Simulation summary

crystal, space group, system, method, remark, result
W3Si2Ge4, Fmm2, -, DFT-PBE, -, ρ_calc 11.16 g/cm3; mean distance to the closest neighbouring atom 2.660 angstrom; lattice parameter a 4.676 angstrom; b-axis lattice constant 14.03 angstrom; c-axis length 8.145 angstrom; mean Si–neighbor distance (10 nearest neighbors) 2.702 angstrom
ZrVAs₂Cl₂, Pm, "2D sheet, 1 layer", DFT (LDA), -, average DOS within approximately ±0.2 eV of the Fermi level 0.684 states/eV per atom; spin polarization P close to the Fermi level 48.02 %; largest atomic spin magnetic moment 0.722 Bohr magnetons
ordered Ga₀.₄Al₀.₆Sb(100) slab, C2, 14.5 Å film, DFT-PBEsol, -, E_surf 0.83 J/m²
CrPCl, P3m1, "sheet, 1 layer", rev-vdW-DF2, doubtful, valence band maximum below the vacuum level 6.41 eV
Co6NiRuSi16, Fm-3m, -, MACE-MPA-0 (machine-learned potential), -, E_form -0.44 eV atom⁻¹
AgIn(100) slab, C2/m, 7.3 Å film, vdW-DF-C09, doubtful, average DOS within approximately ±0.2 eV of the Fermi level 0.432 states/eV per atom
KHgAs(112̄0) slab, P6₃/mmc, 9.0 Å film, PBE+D3, -, conduction band minimum below the vacuum level 3.05 eV
Bi₃SbS₃Te₃, Pm, "2D sheet, 1 layer", PBE+D3(BJ), -, mean distance to the closest neighbouring atom 2.893 angstrom; thickness excluding van der Waals radii 7.192 angstrom; lattice parameter a 4.130 angstrom; b-axis lattice constant 7.162 angstrom
anti-CdI2-type Ti2O, P-3m1, "(10-10) surface, 10.3 Å film", DFT (LDA), -, average DOS within approximately ±0.2 eV of the Fermi level 1.198 states/eV per atom
ordered MoS₁.₅Se₀.₅, Cm, "2D sheet, 1 layer", r2SCAN+rVV10, -, calculated minimum direct energy gap 1.821 eV
Hf₃GeO₈, P4̄3m, -, DFT-PBE, -, lattice parameter a 5.077 angstrom
dolomite-type BaB₂TiO₆, R3̄, "Sb_Ti center, 1 in 4", DFT-PBEsol, -, lattice parameter a 5.053 angstrom; c-axis length 16.78 angstrom; average bond length at the dopant site (6 nearest neighbors) 2.094 angstrom; change in average atomic volume 3.226 %